Computed values

RPBE//r²SCAN+rVV10 gives the etch step (*N)2SiF2 + HCl(g) + NH3(g) → (*N)SiClF2 + *NH + NH3(g) (HCl breaking the Si-N back bond, with NH3 as the proton's relay; once the site has reacted with 1 HF; the site also has a dative bond to *NH2) on β-Si3N4(0001) with 6.0 NH2 and 6.0 NH per nm² (1.50 nm² cell) (remark: r2SCAN+rVV10 missed its lab check on barriers; a higher saddle may lie on the way; other bonds change too; the saddle covers only a later part of the step) a ΔE‡ relative to the adsorbed reactants of 3.43 eV and a ΔE‡ measured from the separated reactants of 2.70 eV. r²SCAN+rVV10 predicts that the reaction O-H* + In(acac)3 → O-In(acac)2* + Hacac (first ligand exchange) on hydroxylated β-Ga2O3(010) surface (5.8 terminal OH nm⁻², 5.8 bridging OH nm⁻²) (lateral cell area of 1.37 nm²) (remark: this method missed its lab check on barriers; crowded by its periodic images; the saddle may be that of another motion) has a forward reaction barrier from the adsorbed state of 0.65 eV, an apparent barrier referenced to separated reactants of -1.41 eV and a reverse barrier (from the adsorbed state) of 0.95 eV. RPBE//r²SCAN+rVV10 predicts that the etch step (*O)SiF3 + H2O(g) → *OH + SiF3(OH)(g) (H2O breaking the last Si-O back bond; once the site has reacted with 2 HF) on amorphous SiO2 with 1.4 free OH per nm² (at the Si that starts bonded to F at 1.56, F at 1.57, F at 1.58 and O at 1.59 Å, whose 1.59 Å bond breaks, 1.45 nm² cell) (remark: r2SCAN+rVV10 missed its lab check on barriers; a higher saddle may lie on the way; one patch of a glass that a learned potential made; one site of one small amorphous model; the surface is metastable, as it has a lower form) has a ΔE‡ relative to the adsorbed reactants of 1.20 eV, a ΔE‡ measured from the separated reactants of 1.19 eV and a reverse activation energy relative to the adsorbed products of 1.11 eV. HSE06-D3(BJ)//r²SCAN+rVV10 gives the etch step (*Si)3SiI + HI(g) → (*Si)2SiI2 + *SiH (HI breaking the Si-Si back bond) on hydrogen-terminated silicon (111) with one Si-H bond per top-layer atom (1.15 nm² slab model) (remark: r2SCAN+rVV10 missed its lab check on barriers) a ΔE‡ relative to the adsorbed reactants of 2.17 eV, a ΔE‡ measured from the separated reactants of 1.87 eV, a reverse barrier height of 1.28 eV and an effective activation energy Ea,eff (greatest rise from any state to any later state) of 2.17 eV. HSE06-D3(BJ)//r²SCAN+rVV10 predicts that the etch step (*Ge)2(*GeH)Ge(SH) + HF(g) + HF(g) → (*Ge)2(*GeH)GeF + HF(g) + H2S(g) (HF replacing SH, with a second HF as the proton's relay) on Ge(100)-(2×1), with one SH and one H on each dimer, and every SH on the same side of the row (at a site where one Ge atom starts bonded to S at 2.26, Ge at 2.45, Ge at 2.46, Ge at 2.50 Å, 1.28 nm² cell) (remark: r2SCAN+rVV10 missed its lab check on barriers) has an intrinsic barrier from the adsorbed state of 1.00 eV and an overall barrier including desorption (largest rise from any state to a later one) of 1.20 eV. RPBE//r²SCAN+rVV10 predicts that the reaction Be (adatom) + In (top layer) → Be (top layer) + In (adatom) (an adatom's exchange into the top layer) on clean InN(11-20) (1.40 nm² cell) (remark: not checked against measurements) has a forward activation energy, maximum minimum-to-transition-state rise of 0.44 eV. r²SCAN+rVV10 gives the reaction GeH4(g) → GeH3* + H* (dissociative adsorption; GeH3 goes to the Ga atom and H to the As atom) at two bonded surface atoms (bare Ga and bare As) on clean GaAs(110) (1.35 nm² cell) (remark: this method missed its lab check on barriers) a forward reaction barrier from the adsorbed state of 1.17 eV, an apparent barrier referenced to separated reactants of 0.80 eV, an activation energy of the reverse reaction of 0.85 eV and a ΔE‡_overall, largest rise from any state to a subsequent one of 1.17 eV. rev-vdW-DF2//r²SCAN+rVV10 predicts that the ligand transfer O* + Hhfac → O-H* + hfac*, which hands hfac to a top Ti atom (originally bonded to 5 O) on clean TiO2(110) (rutile) (A = 1.15 nm² per surface cell) (remark: not checked against measurements; sensitive to the slab's thickness) has an intrinsic barrier from the adsorbed state of 0.19 eV, an energy of the TS referenced to the separated reactants of -0.79 eV, an activation energy of the reverse reaction of 0.24 eV and a max_(i<j) (Ej − Ei) along the reaction path of 0.19 eV. HSE06-D3(BJ)//r²SCAN+rVV10 gives the ligand transfer F* + SiCl2(CH3)2 → Cl* + SiFCl(CH3)2, which hands Cl to a top Ga atom (originally bonded to 3 N and 3 F) on GaN(0001) with F:Ga(top) = 3:4 (A = 1.40 nm² per surface cell) (remark: r2SCAN+rVV10 missed its lab check on barriers; a higher saddle may lie on the way; other bonds change too; the polar slab has an unscreened field) an intrinsic barrier from the adsorbed state of 0.66 eV, an energy of the TS referenced to the separated reactants of -1.10 eV, a reverse activation energy from the adsorbed products of 1.11 eV and an overall barrier including desorption (largest rise from any state to a later one) of 1.43 eV. r²SCAN+rVV10 predicts that the ligand transfer O* + TaF5 → O-TaF4* + F*, which hands F to a top In atom (originally bonded to 5 O) on clean bixbyite In2O3(111) (A = 1.78 nm² per surface cell) (remark: not checked against measurements; a higher saddle may lie on the way; the barrier may be largely the molecule's release from another site; the ligand ends on another atom) has an intrinsic barrier from the adsorbed state of 1.15 eV, an energy of the TS referenced to the separated reactants of -1.73 eV, an activation energy of the reverse reaction of 0.58 eV and a max_(i<j) (Ej − Ei) along the reaction path of 1.15 eV. RPBE//r²SCAN+rVV10 predicts that the reaction O-In(acac)2* + H2O → O-In(OH)(acac)* + Hacac (co-reactant's ligand exchange; following O-H* + In(acac)3 → O-In(acac)2* + Hacac; the grafted In is bonded to one O and one OH of the surface) on hydroxylated wurtzite ZnO(0001) (5.6 bridging OH nm⁻²) (lateral cell area of 1.08 nm²) (remark: r2SCAN+rVV10 missed its lab check on barriers; a lower path may exist; the polar slab has an unscreened field) has a forward activation energy, maximum minimum-to-transition-state rise of 0.83 eV, an apparent barrier referenced to separated reactants of 0.35 eV, a reverse barrier from an intermediate of 0.81 eV and an overall energy barrier including desorption (largest rise from any state to a later one) of 0.83 eV. RPBE//r²SCAN+rVV10 predicts that the etch step H(g) → H (on the site's neighbour Si), with the surface's Si-Si parted (the first reaction of H• near the Ge-Si back bond of (*Ge)(*Si)(*SiCl)GeCl) on chlorine-passivated Si0.5Ge0.5(100)-2×1 surface with a single Cl bonded to every dimer atom (near the site: one Si that starts bonded to Si at 2.35, Si at 2.37, Si at 2.38 and Ge at 2.41 Å, 1.22 nm² cell) (remark: r2SCAN+rVV10 missed its lab check on barriers; another bond may react more easily; one random arrangement of the alloy; semilocal DFT tends to lower or remove radicals' barriers; the saddle may be that of another motion) has a ΔE‡ relative to the adsorbed reactants of 0.13 eV, a ΔE‡ measured from the separated reactants of 0.19 eV, a reverse barrier height of 1.03 eV and an effective activation energy Ea,eff (greatest rise from any state to any later state) of 0.19 eV. rev-vdW-DF2//r²SCAN+rVV10 predicts that the reaction BH2* → BH* + H* (decomposition of an adsorbed fragment; the group's H moves to a surface Si atom that is two bonds from its site) at two neighbouring atoms of a step's edge (Si-BH2 and bare Si) on H-covered 4H-SiC(000-1) with bilayer steps, apart from the reacting sites (lateral cell area of 2.62 nm²) (remark: r2SCAN+rVV10 missed its lab check on barriers; a higher saddle may lie on the way) has a forward activation energy of 0.74 eV and an activation energy of the reverse reaction of 0.16 eV. rev-vdW-DF2//r²SCAN+rVV10 gives the ligand transfer F* + AlCl(CH3)2 → Cl* + AlF(CH3)2, which hands Cl to a top Al atom (originally bonded to 5 F) on α-AlF3 (11-20) (A = 1.39 nm² per surface cell) (remark: r2SCAN+rVV10 missed its lab check on barriers; a higher saddle may lie on the way; a lower path may exist) an intrinsic barrier from the adsorbed state of 0.20 eV, an energy of the TS referenced to the separated reactants of -1.52 eV and a reverse activation energy from the adsorbed products of 0.22 eV. r²SCAN+rVV10 gives the reaction PH3(g) → PH2* + H* (dissociative adsorption; PH2 goes to the Al atom and H to the Sb atom) at two bonded surface atoms (bare Al and bare Sb) on clean AlSb (110) facet (lateral cell area of 1.61 nm²) (remark: this method missed its lab check on barriers) a forward reaction barrier from the adsorbed state of 1.35 eV, an apparent barrier referenced to separated reactants of 0.36 eV and an activation energy of the reverse reaction of 0.55 eV. rev-vdW-DF2//r²SCAN+rVV10 gives the reaction O-H* + TiCl4 → O-TiCl3* + HCl (first ligand exchange) on chlorinated α-Al2O3(0001), with 5.1 terminal Cl and 5.1 bridging OH per nm² (1.37 nm² cell) (remark: r2SCAN+rVV10 missed its lab check on barriers) a barrier height ΔE‡ referenced to the adsorbed reactant state of 1.93 eV, an E(TS) − E(separated reactants) of 1.69 eV, a reverse barrier from an intermediate of 0.27 eV and an overall energy barrier including desorption (largest rise from any state to a subsequent one) of 1.93 eV.